free-standing (011) slab of polar orthorhombic (Pca21) HfO₂ with 8 cation layers, polar axis c, with 3 HF taken up on each face per 37 Å² cell by r2SCAN on r2SCAN+rVV10 geometries (remark: not checked against measurements; includes the effect of the field from its faces' net charge; the bare film is only metastable) => total-energy change on adsorption per HF added to the pristine slab (negative if stabilizing) -2.057 eV
free-standing (101) slab of polar orthorhombic (Pca21) ZrO₂ with 8 cation layers, polar axis c, with 1 HCl taken up on each face per 37 Å² cell, faces named by its polarization as cut by LDA on r2SCAN+rVV10 geometries (remark: not checked against measurements; the film left that phase as it relaxed, and what it became depends on the search; the bare film is only metastable) => total-energy change on adsorption per HCl added to the pristine slab (negative if stabilizing) -3.163 eV
unsupported 3-cation-layer Hf₀.₅Zr₀.₅O₂ (101) slab cleaved from the tetragonal P42/nmc phase, indexed on a 3.6 × 3.6 × 5.2 Å cell, Hf and Zr in alternate planes, with 4 H2O taken up on each face per 45 Å² cell by LDA on r2SCAN+rVV10 geometries (remark: the same calculation in r2SCAN+rVV10 missed its lab check; the bare film is only metastable; it may have no barrier to the lower form; only metastable) => total-energy change on adsorption per H₂O added to the pristine slab (negative if stabilizing) -1.477 eV